DFT results

## PbFCl-type EuOCl, neutral $\mathrm{Eu_{i}}$ defect, cell size N$_{atoms}$ = 24
HSE12 results
total spin moment m$_s$ of the cell: 57 Bohr magnetons
maximum atom-resolved spin moment: 6.736 Bohr magnetons

## K$_2$HgSnSe$_4$ [No. 121], neutral $\mathrm{V_{Hg}}$ defect, cell size N$_{atoms}$ = 32
r²SCAN results
total spin moment m$_s$ of the cell: 2 Bohr magnetons
maximum atom-resolved spin moment: 0.325 Bohr magnetons

## Ca$_2$Ta$_2$O$_7$ [No. 12], $\mathrm{Zr_{Ta}}$ defect, 1 out of 6
GGA-PBEsol results
total spin moment m$_s$ of the cell: 0.981 Bohr magnetons
maximum atom-resolved spin moment: 0.230 Bohr magnetons

## rutile MgF$_2$, $\mathrm{O_{F}}$ defect, with 12.5% oxygen
r²SCAN results
total spin moment m$_s$ of the cell: 1 Bohr magnetons
maximum atom-resolved spin moment: 0.808 Bohr magnetons

## wurtz-stannite Cu$_2$CdSiS$_4$, $\mathrm{Sb_{Si}}$ defect, 1 out of 4
r²SCAN+D3(BJ) results
total spin moment m$_s$ of the cell: 1 Bohr magnetons
maximum atom-resolved spin moment: 0.181 Bohr magnetons

## Ga$_6$N$_5$P [No. 146], neutral $\mathrm{V_{N}}$ defect (site 1 of 3), cell size N$_{atoms}$ = 24
GGA-PBEsol results
remark: doubtful
total spin moment m$_s$ of the cell: 0.079 Bohr magnetons
maximum atom-resolved spin moment: 0.008 Bohr magnetons

## lonsdaleite Si, $\mathrm{Cd_{Si}}$ defect, 1 out of 48
r²SCAN results
remark: doubtful: the moment doesn't fit the electron count, so bands are partly filled on this k-mesh
total spin moment m$_s$ of the cell: 1.321 Bohr magnetons
maximum atom-resolved spin moment: 0.102 Bohr magnetons

## chalcopyrite ZnSiP$_2$, $\mathrm{Ru_{Zn}}$ defect, with 6.25% ruthenium
PBEsol+SOC results
total spin moment m$_s$ of the cell: 1.996 Bohr magnetons
maximum atom-resolved spin moment: 0.778 Bohr magnetons
magnitude of the largest atomic orbital magnetic moment: 0.016 Bohr magnetons

## Al$_6$C$_3$N$_2$ [No. 166], $\mathrm{Te_{N}}$ defect, 1 out of 8
r²SCAN results
remark: doubtful
total spin moment m$_s$ of the cell: 0.125 Bohr magnetons
maximum atom-resolved spin moment: 0.005 Bohr magnetons

## Ga$_2$Al$_5$P$_5$As$_2$ [No. 8], neutral $\mathrm{V_{Al}}$ defect (site 5 of 5), cell size N$_{atoms}$ = 28
r²SCAN results
remark: doubtful: the moment doesn't fit the electron count, so bands are partly filled on this k-mesh
total spin moment m$_s$ of the cell: 1.667 Bohr magnetons
maximum atom-resolved spin moment: 0.358 Bohr magnetons

## AgInSiSe4 [I-4], Hf substituting for In, 1 in 5
rVV10 results
total spin moment m$_s$ of the cell: 0.925 Bohr magnetons
maximum atom-resolved spin moment: 0.400 Bohr magnetons

## tetragonal perovskite SrHfO$_3$, $\mathrm{Co_{Hf}}$ defect, 1 out of 6
PBEsol+SOC results
total spin moment m$_s$ of the cell: 1 Bohr magnetons
maximum atom-resolved spin moment: 0.743 Bohr magnetons
magnitude of the largest atomic orbital magnetic moment: 0.234 Bohr magnetons

## ZrNb3O6 [R-3], Sc substituting for Zr, 1 in 4
GGA-PBEsol results
remark: doubtful: the moment doesn't fit the electron count, so bands are partly filled on this k-mesh
total spin moment m$_s$ of the cell: 0.710 Bohr magnetons
maximum atom-resolved spin moment: 0.049 Bohr magnetons

## PbBi$_3$Fe$_3$TiO$_{12}$ [No. 1], neutral $\mathrm{V_{O}}$ defect (site 10 of 12), cell size N$_{atoms}$ = 40
r²SCAN results
remark: not the ground state
total spin moment m$_s$ of the cell: 28 Bohr magnetons
maximum atom-resolved spin moment: 3.794 Bohr magnetons

## Fe$_7$Al$_4$Ge$_6$ [No. 229], $\mathrm{Mn_{Fe}}$ defect (6-fold site), 1 out of 14
GGA-PBEsol results
remark: doubtful
total spin moment m$_s$ of the cell: 17.86 Bohr magnetons

## CaTlI$_3$, $\mathrm{Cd_{Tl}}$ defect in a sheet, 1 out of 6
r²SCAN+rVV10 results
total spin moment m$_s$ of the cell: 1 Bohr magnetons
maximum atom-resolved spin moment: 0.427 Bohr magnetons

## RhF3 [Fd-3m], neutral Rh vacancy, 32-atom cell
r²SCAN+D3(BJ) results
total spin moment m$_s$ of the cell: 3 Bohr magnetons
maximum atom-resolved spin moment: 0.593 Bohr magnetons

## MgSb$_2$P$_2$O$_{10}$ [No. 1], $\mathrm{C_{P}}$ defect (site 1 of 2), 1 out of 6
optB88-vdW results
total spin moment m$_s$ of the cell: 0.998 Bohr magnetons
maximum atom-resolved spin moment: 0.263 Bohr magnetons

## CdI2-type NiO$_2$, $\mathrm{Cd_{Ni}}$ defect, with 11.1% cadmium
rVV10 results
remark: doubtful: the moment doesn't fit the electron count, so bands are partly filled on this k-mesh
total spin moment m$_s$ of the cell: 0.625 Bohr magnetons
maximum atom-resolved spin moment: 0.085 Bohr magnetons

## Ruddlesden-Popper Sr$_2$TiO$_4$ [No. 139], $\mathrm{H_{O}}$ defect (next to 1 Ti), 1 out of 20
GGA-PBEsol results
remark: doubtful
total spin moment m$_s$ of the cell: 0.111 Bohr magnetons
maximum atom-resolved spin moment: 0.017 Bohr magnetons

## KH$_3$Cu$_2$P$_2$O$_8$F$_2$ [No. 12], neutral $\mathrm{V_{O}}$ defect (site 1 of 3), cell size N$_{atoms}$ = 36
r²SCAN+D3(BJ) results
total spin moment m$_s$ of the cell: 2 Bohr magnetons
maximum atom-resolved spin moment: 0.736 Bohr magnetons

## MgV$_2$Cl$_6$ [No. 12], neutral $\mathrm{Vac_{V}}$ defect, cell size N$_{atoms}$ = 27
rVV10 results
remark: not the ground state
total spin moment m$_s$ of the cell: 13 Bohr magnetons
maximum atom-resolved spin moment: 2.441 Bohr magnetons

## ScAgH$_4$Cr$_2$O$_{10}$ [No. 2], neutral $\mathrm{H_{i}}$ defect, cell size N$_{atoms}$ = 36
GGA-PBEsol results
total spin moment m$_s$ of the cell: 1 Bohr magnetons

## LaVO$_4$ [No. 14], $\mathrm{Lu_{V}}$ defect, 1 out of 4
r²SCAN results
total spin moment m$_s$ of the cell: 2 Bohr magnetons
maximum atom-resolved spin moment: 0.923 Bohr magnetons